Simulation summary

According to DFT (LDA), AgLiO4ThTl2 [Cm] (remark: doubtful) has a reciprocal of the direction-averaged inverse hole effective mass of 1.101 m₀. According to r2SCAN+rVV10, AlAs2Ga4Sb3 [Cm] has a reciprocal of the direction-averaged inverse hole effective mass of 0.116 m₀. According to DFT (r2SCAN), Ca3F8Hg [Pm-3m] has a reciprocal of the direction-averaged inverse hole effective mass of 2.336 m₀, a Hill-averaged shear modulus G_H of 37.41 GPa, a Young's modulus (Voigt–Reuss–Hill average) of 99.13 GPa, a frequency of the highest optical mode at Γ in the computed cell of 399.7 cm^-1, a CaF2–HgF2 mixing energy (Fm-3m endmembers as reference) of 1.718 meV/atom and a Poisson's ratio from the Hill-averaged bulk and shear moduli of 0.325. According to TASK, F6KTa [R-3m] has a reciprocal of the direction-averaged inverse hole effective mass of 3.789 m₀. According to PBEsol+SOC, K2AuH5 [I4mm] has a reciprocal of the direction-averaged inverse hole effective mass of 2.046 m₀. At the DFT-PBEsol level, Cs2H6IrK [Fm-3m] (remark: doubtful) shows a reciprocal of the direction-averaged inverse hole effective mass of 7.478 m₀. At the SCAN level, Ba3NbSe9SrTa [P3m1] shows a reciprocal of the direction-averaged inverse hole effective mass of 0.629 m₀. According to DFT (LDA), BiBr3Cl3CsHg [P1] (remark: doubtful) has a reciprocal of the direction-averaged inverse hole effective mass of 8.761 m₀. At the DFT (r2SCAN) level, ZnInGaZrN4 [Pm] (remark: doubtful) shows a reciprocal of the direction-averaged inverse hole effective mass of 0.435 m₀. According to rMS-RPBEl, AlGaSe3 [Cc] has a reciprocal of the direction-averaged inverse hole effective mass of 0.619 m₀ and a Ga2Se3–Al2Se3 mixing energy (I41md endmembers as reference) of 1.587 meV/atom. At the vdW-DF3-opt2 level, Al2B2NP3 [C2] (remark: doubtful: the gap is so narrow that the bands may be inverted) shows a reciprocal of the direction-averaged inverse hole effective mass of 0.285 m₀. At the r2SCAN+rVV10 level, Bi2Br2STe [P3m1] shows a reciprocal of the direction-averaged inverse hole effective mass of 1.266 m₀. At the BLYP level, AlAsCa3O3 [P63/mmc] shows a reciprocal of the direction-averaged inverse hole effective mass of 0.549 m₀. At the DFT (r2SCAN) level, Cd3ZnSe3Te [Cm] shows a reciprocal of the direction-averaged inverse hole effective mass of 0.276 m₀. At the DFT (LDA) level, KLaRbS4Y [P2/m] shows a reciprocal of the direction-averaged inverse hole effective mass of 0.632 m₀. At the DFT (r2SCAN) level, CsHg2Li2RbS4 [Cmm2] (remark: doubtful) shows a reciprocal of the direction-averaged inverse hole effective mass of 1.187 m₀. At the r2SCAN+D3(BJ)-ATM level, Ca3S4Sr [Cmmm] shows a reciprocal of the direction-averaged inverse hole effective mass of 0.527 m₀. At the DFT-PBEsol level, InGaAlN3 [P3m1] (remark: doubtful) shows a reciprocal of the direction-averaged inverse hole effective mass of 0.387 m₀. According to HLE17, LiScSe2 [R3m] has a reciprocal of the direction-averaged inverse hole effective mass of 0.495 m₀. According to DFT-PBEsol, BeNNa [P63/mmc] (remark: doubtful) has a reciprocal of the direction-averaged inverse hole effective mass of 0.588 m₀. According to r2SCAN+rVV10, Ga4Ge4S3Te [Pm] has a reciprocal of the direction-averaged inverse hole effective mass of 0.205 m₀, a Hill-averaged shear modulus G_H of 22.49 GPa, a Young's modulus (Voigt–Reuss–Hill average) of 55.93 GPa, a frequency of the highest optical mode at Γ in the computed cell of 321.8 cm^-1, a GaGeTe–GaGeS mixing energy (R-3m endmembers as reference) of 9.448 meV/atom and a Poisson's ratio from the Hill-averaged bulk and shear moduli of 0.243. At the MVS level, CdGaSSb [R3m] shows a reciprocal of the direction-averaged inverse hole effective mass of 0.216 m₀. According to DFT-PBEsol, Hf2S2Se4Zr [Cm] has a reciprocal of the direction-averaged inverse hole effective mass of 0.537 m₀, a Hill-averaged shear modulus G_H of 31.17 GPa, a Young's modulus (Voigt–Reuss–Hill average) of 75.86 GPa, a frequency of the highest optical mode at Γ in the computed cell of 335.3 cm^-1, a Hf2ZrS6–Hf2ZrSe6 mixing energy (Cm endmembers as reference) of 4.543 meV/atom and a Poisson's ratio from the Hill-averaged bulk and shear moduli of 0.217. According to DFT-PBEsol, BaAl2Se2Te2 [Cccm] has a reciprocal of the direction-averaged inverse hole effective mass of 0.658 m₀, a Hill-averaged shear modulus G_H of 13.91 GPa, a Young's modulus (Voigt–Reuss–Hill average) of 35.48 GPa, a Poisson's ratio from the Hill-averaged bulk and shear moduli of 0.275 and a speed of sound (longitudinal, polycrystalline) of 3.129 km/s.